{"compound": "amorphous In-Ga-Zn oxide (In:Ga:Zn = 3:1:1)", "system": "O atom (bonded to 3 In and 1 Ga; 3.20 Å from the defect) at interstitial H (charge -1; as a hydroxyl; nearest metals Zn at 2.5 Å, Ga at 2.5 Å, Zn at 2.5 Å, In at 2.6 Å and In at 2.8 Å)", "method": "r2SCAN meta-GGA", "remark": "such values missed their lab check; a learned potential made the glass; it may ionize in a larger cell; metals trap two of the electrons, and in HSE06 such forms are almost never as stable as charge +1; includes a lasting rearrangement of the glass", "¹⁷O quadrupolar coupling constant C_Q [MHz]": -2.56, "EFG asymmetry parameter η": 0.88}
{"compound": "Ga-doped polar orthorhombic HfO2 (Pca2₁) with Ga on 18.8% of cation sites and charge-compensating vacancies on 4.69% of O sites", "system": "zero stress, single Hf26Ga6O61 SQS, lowest-energy unconstrained switching path found, 32 f.u. reversed", "method": "r²SCAN+rVV10", "transition-state cell volume normalized per cation site [Å3]": 32.20, "theoretical VBM–CBM gap (at the transition state) [eV]": 3.94}
{"compound": "MoH2Cp2 adsorbed on Mo(321)", "method": "optB88-vdW//rev-vdW-DF2", "remark": "the same calculation in rev-vdW-DF2 missed its lab check on binding energies", "Gibbs free energy change on adsorption (harmonic) at 200 °C and 10 Pa [eV]": -3.14, "Gibbs free energy change on adsorption (harmonic) at 300 °C and 10 Pa [eV]": -2.87, "Gibbs free energy change on adsorption (harmonic) at 400 °C and 10 Pa [eV]": -2.60}
{"compound": "(2×1)-reconstructed Si(100) surface with each dimer atom capped by one H", "system": "C atom (in CHF2; bonded to H and 2 F, and to Si of the surface) of reacted CF2 (turned into CHF2 (with H from the slab, on Si)), θ = 0.85 nm⁻²", "method": "PBEsol ΔSCF on r²SCAN+rVV10 geometries", "remark": "not checked against measurements; other products may be lower", "C 1s chemical shift referenced to the carbon atom bonded to 2 F in the free CF2 molecule [eV]": -5.16}
{"compound": "Al3V", "space_group": "No. 139", "system": "D0_22 structure, 0.2 at.% excess Al", "method": "PBEsol + transition-state theory with r²SCAN vibrations", "remark": "the same calculation in r2SCAN missed its lab check on diffusion in compounds; a lower path may exist; uses lower magnetic states in which it wasn't relaxed", "E_a(V, ∥ c, 300 °C) for net transport, non-tracer [eV]": 4.78, "log₁₀(D_c / cm² s⁻¹) for net V transport at 100 °C (non-tracer)": -64.2, "log₁₀(D_c / cm² s⁻¹) for net V transport at 300 °C (non-tracer)": -41.7, "log₁₀(D_c / cm² s⁻¹) for net V transport at 400 °C (non-tracer)": -35.5}
{"compound": "B2 MgAu", "space_group": "No. 221", "system": "structure optimized with r2SCAN", "method": "LAK", "average Fermi velocity [×10⁵ m/s]": 14.8}
{"compound": "Cd single atom on freestanding graphene with a V_6 hole (one C6 ring removed) edged by 6 substitutional O atoms", "method": "rev-vdW-DF2 on r²SCAN+rVV10 geometries", "remark": "not checked against measurements", "cross-layer diffusion barrier starting at the landing site [eV]": 0.75}
{"compound": "initially clean bixbyite Y2O3(111) after adsorption of 6.2 HF/nm²", "system": "A = 1.94 nm² per surface cell", "method": "r²SCAN+rVV10", "remark": "a rebuilt layer, which a real surface needn't reach; from a provisional projection", "ICOHP(H-O), mean for added H bonded to 1 O [eV]": -9.31, "avg. H-O bond order from ICOBI, added H on 1 O": 0.80}